Calculated properties

Within r²SCAN, Ba2HfIrO6 (space group Fm-3m, no. 225) is found to have an ε2 at 0.5 eV excluding the intraband (Drude) term of 0.93, an ε2 at 0.75 eV excluding the intraband (Drude) term of 0.21, an ε2 at 1 eV excluding the intraband (Drude) term of 0.07, an ε2 at 1.25 eV excluding the intraband (Drude) term of 0.02, an ε2 at 1.5 eV excluding the intraband (Drude) term of 0.00 and an ε2 at 2 eV excluding the intraband (Drude) term of 0.01. Within r²SCAN, NiRh (space group C2/m, no. 12) is found to have an ε2 at 0.5 eV excluding the intraband (Drude) term of 106, an ε2 at 0.75 eV excluding the intraband (Drude) term of 78, an ε2 at 1 eV excluding the intraband (Drude) term of 62, an ε2 at 1.25 eV excluding the intraband (Drude) term of 56, an ε2 at 1.5 eV excluding the intraband (Drude) term of 44 and an ε2 at 2 eV excluding the intraband (Drude) term of 29. TiPd14Sn (space group P4/mmm, no. 123) was studied in r²SCAN, where its ε2 at 0.5 eV excluding the intraband (Drude) term equals 94, its ε2 at 0.75 eV excluding the intraband (Drude) term equals 68, its ε2 at 1 eV excluding the intraband (Drude) term equals 46, its ε2 at 1.25 eV excluding the intraband (Drude) term equals 45, its ε2 at 1.5 eV excluding the intraband (Drude) term equals 40 and its ε2 at 2 eV excluding the intraband (Drude) term equals 24. Sc6Pd5Si (space group Cmmm) was studied in r²SCAN, where its ε2 at 3 eV excluding the intraband (Drude) term equals 5.7 and its ε2 at 5 eV excluding the intraband (Drude) term equals 14. La2NSe (space group R-3m) was studied in r²SCAN, where its ε2 at 0.5 eV excluding the intraband (Drude) term equals 0.12, its ε2 at 0.75 eV excluding the intraband (Drude) term equals 12, its ε2 at 1 eV excluding the intraband (Drude) term equals 18, its ε2 at 1.25 eV excluding the intraband (Drude) term equals 7.6, its ε2 at 1.5 eV excluding the intraband (Drude) term equals 3.4 and its ε2 at 2 eV excluding the intraband (Drude) term equals 1.3. Y2Pd (space group I4/mmm) was studied in r²SCAN, where its ε2 at 3 eV excluding the intraband (Drude) term equals 7.5 and its ε2 at 5 eV excluding the intraband (Drude) term equals 7.5. Within r²SCAN, Er2Zn17 (space group R-3m, no. 166) is found to have an ε2 at 0.5 eV excluding the intraband (Drude) term of 95, an ε2 at 0.75 eV excluding the intraband (Drude) term of 69, an ε2 at 1 eV excluding the intraband (Drude) term of 43, an ε2 at 1.25 eV excluding the intraband (Drude) term of 30, an ε2 at 1.5 eV excluding the intraband (Drude) term of 29 and an ε2 at 2 eV excluding the intraband (Drude) term of 27. Mn3CrTe4 (space group P-3m1, no. 164) was studied in r²SCAN, where its ε2 at 3 eV excluding the intraband (Drude) term equals 12 and its ε2 at 5 eV excluding the intraband (Drude) term equals 9.1. Within r²SCAN, Tb3WB7 (space group Cmcm, no. 63) is found to have an ε2 at 0.5 eV excluding the intraband (Drude) term of 56, an ε2 at 0.75 eV excluding the intraband (Drude) term of 27, an ε2 at 1 eV excluding the intraband (Drude) term of 23, an ε2 at 1.25 eV excluding the intraband (Drude) term of 19, an ε2 at 1.5 eV excluding the intraband (Drude) term of 15 and an ε2 at 2 eV excluding the intraband (Drude) term of 14. Within r2SCAN+rVV10, Th4OsRhTe2 (space group P2/m, no. 10) is found to have an ε2 at 0.5 eV excluding the intraband (Drude) term of 25, an ε2 at 0.75 eV excluding the intraband (Drude) term of 21, an ε2 at 1 eV excluding the intraband (Drude) term of 19, an ε2 at 1.25 eV excluding the intraband (Drude) term of 15, an ε2 at 1.5 eV excluding the intraband (Drude) term of 15 and an ε2 at 2 eV excluding the intraband (Drude) term of 14. Within r²SCAN, SrMg3Al2 (space group C2/m, no. 12) is found to have an ε2 at 0.5 eV excluding the intraband (Drude) term of 54, an ε2 at 0.75 eV excluding the intraband (Drude) term of 40, an ε2 at 1 eV excluding the intraband (Drude) term of 35, an ε2 at 1.25 eV excluding the intraband (Drude) term of 32, an ε2 at 1.5 eV excluding the intraband (Drude) term of 28 and an ε2 at 2 eV excluding the intraband (Drude) term of 24. Within r²SCAN, TiPt5 (space group Cmmm, no. 65) is found to have an ε2 at 3 eV excluding the intraband (Drude) term of 22 and an ε2 at 5 eV excluding the intraband (Drude) term of 5.8. Nd2Re3B6 (space group C2/c) was studied in r²SCAN, where its ε2 at 0.5 eV excluding the intraband (Drude) term equals 38, its ε2 at 0.75 eV excluding the intraband (Drude) term equals 30, its ε2 at 1 eV excluding the intraband (Drude) term equals 23, its ε2 at 1.25 eV excluding the intraband (Drude) term equals 20, its ε2 at 1.5 eV excluding the intraband (Drude) term equals 21 and its ε2 at 2 eV excluding the intraband (Drude) term equals 21. Ca2Hg (space group Pnma) was studied in r²SCAN, where its ε2 at 0.5 eV excluding the intraband (Drude) term equals 58, its ε2 at 0.75 eV excluding the intraband (Drude) term equals 38, its ε2 at 1 eV excluding the intraband (Drude) term equals 26, its ε2 at 1.25 eV excluding the intraband (Drude) term equals 26, its ε2 at 1.5 eV excluding the intraband (Drude) term equals 19 and its ε2 at 2 eV excluding the intraband (Drude) term equals 11. Within r²SCAN, CaCoGe2 (space group Cmcm, no. 63) is found to have an ε2 at 3 eV excluding the intraband (Drude) term of 13 and an ε2 at 5 eV excluding the intraband (Drude) term of 9.3. Ba2Pd6SnSi (space group C2/m) was studied in r²SCAN, where its ε2 at 3 eV excluding the intraband (Drude) term equals 9.0 and its ε2 at 5 eV excluding the intraband (Drude) term equals 4.4. Within r²SCAN, Sc2Ru3Al (space group P6_3/mmc, no. 194) is found to have an ε2 at 0.5 eV excluding the intraband (Drude) term of 93, an ε2 at 0.75 eV excluding the intraband (Drude) term of 55, an ε2 at 1 eV excluding the intraband (Drude) term of 49, an ε2 at 1.25 eV excluding the intraband (Drude) term of 45, an ε2 at 1.5 eV excluding the intraband (Drude) term of 34 and an ε2 at 2 eV excluding the intraband (Drude) term of 24. Within r²SCAN, Y2In3Ga2 (space group Cmmm, no. 65) is found to have an ε2 at 3 eV excluding the intraband (Drude) term of 13 and an ε2 at 5 eV excluding the intraband (Drude) term of 6.5. Within r²SCAN, ScMgGa4 (space group Immm, no. 71) is found to have an ε2 at 3 eV excluding the intraband (Drude) term of 23 and an ε2 at 5 eV excluding the intraband (Drude) term of 7.4. Within r²SCAN, CaYCu (space group I4mm) is found to have an ε2 at 3 eV excluding the intraband (Drude) term of 4.5 and an ε2 at 5 eV excluding the intraband (Drude) term of 4.8. Mg2Ir2Ga (space group P4/mbm, no. 127) was studied in r²SCAN, where its ε2 at 3 eV excluding the intraband (Drude) term equals 11 and its ε2 at 5 eV excluding the intraband (Drude) term equals 9.2. Within r²SCAN, MgGa2Al2 (space group I4/mmm, no. 139) is found to have an ε2 at 0.5 eV excluding the intraband (Drude) term of 26, an ε2 at 0.75 eV excluding the intraband (Drude) term of 28, an ε2 at 1 eV excluding the intraband (Drude) term of 20, an ε2 at 1.25 eV excluding the intraband (Drude) term of 8.3, an ε2 at 1.5 eV excluding the intraband (Drude) term of 8.0 and an ε2 at 2 eV excluding the intraband (Drude) term of 29. Mg8Pd2In (space group C2/m, no. 12) was studied in r²SCAN, where its ε2 at 3 eV excluding the intraband (Drude) term equals 3.7 and its ε2 at 5 eV excluding the intraband (Drude) term equals 2.1. Ti2WSi2 (space group P4/mbm, no. 127) was studied in r²SCAN, where its ε2 at 3 eV excluding the intraband (Drude) term equals 18 and its ε2 at 5 eV excluding the intraband (Drude) term equals 8.4. CaNiSn2 (space group P2_1/m, no. 11) was studied in r²SCAN, where its ε2 at 0.5 eV excluding the intraband (Drude) term equals 35, its ε2 at 0.75 eV excluding the intraband (Drude) term equals 28, its ε2 at 1 eV excluding the intraband (Drude) term equals 19, its ε2 at 1.25 eV excluding the intraband (Drude) term equals 16, its ε2 at 1.5 eV excluding the intraband (Drude) term equals 13 and its ε2 at 2 eV excluding the intraband (Drude) term equals 13. HfZr2IrAg2Al3 (space group Amm2) was studied in r²SCAN, where its ε2 at 3 eV excluding the intraband (Drude) term equals 11 and its ε2 at 5 eV excluding the intraband (Drude) term equals 9.8. Mg3Rh2 (space group P4/mbm, no. 127) was studied in r²SCAN, where its ε2 at 3 eV excluding the intraband (Drude) term equals 12 and its ε2 at 5 eV excluding the intraband (Drude) term equals 4.9. Within r²SCAN, Y2Ru3Ir (space group P6_3/mmc, no. 194) is found to have an ε2 at 3 eV excluding the intraband (Drude) term of 19 and an ε2 at 5 eV excluding the intraband (Drude) term of 7.2. Mg13Al16 (space group I-43m, no. 217) was studied in r²SCAN, where its ε2 at 0.5 eV excluding the intraband (Drude) term equals 245, its ε2 at 0.75 eV excluding the intraband (Drude) term equals 134, its ε2 at 1 eV excluding the intraband (Drude) term equals 91, its ε2 at 1.25 eV excluding the intraband (Drude) term equals 85, its ε2 at 1.5 eV excluding the intraband (Drude) term equals 59 and its ε2 at 2 eV excluding the intraband (Drude) term equals 27. Within r2SCAN+rVV10, Sn3Ge2Te6 (space group R-3m) is found to have an ε2 at 3 eV excluding the intraband (Drude) term of 23 and an ε2 at 5 eV excluding the intraband (Drude) term of 4.4. SrPdBi (space group I4_1md, no. 109) was studied in r2SCAN+rVV10, where its ε2 at 0.5 eV excluding the intraband (Drude) term equals 30, its ε2 at 0.75 eV excluding the intraband (Drude) term equals 26, its ε2 at 1 eV excluding the intraband (Drude) term equals 10, its ε2 at 1.25 eV excluding the intraband (Drude) term equals 10, its ε2 at 1.5 eV excluding the intraband (Drude) term equals 11 and its ε2 at 2 eV excluding the intraband (Drude) term equals 11. Au8Ga2Sn (space group C2/m, no. 12) was studied in r²SCAN, where its ε2 at 3 eV excluding the intraband (Drude) term equals 8.3 and its ε2 at 5 eV excluding the intraband (Drude) term equals 5.1.